Computed values

Q: What does r2SCAN give for Ca3ZnO4 (space group P3121)?
A: The net magnetic moment μ is 0.00 μ_B/atom.

Task: estimate the r2SCAN result for L12 MgAg3 (space group Pm-3m, no. 221).
Answer: density ρ 8.27 g/cm3, E_hull (compound itself excluded from the hull) 5 meV/atom, cohesive energy per atom 2.70 eV/atom and D(EF) 0.28 per eV per atom